Calculated properties

Calculations on Cs₂TlCuVTe₄ (P2₁2₁2₁) with DFT (r2SCAN) yield a volume of 38.1 Å³ per atom.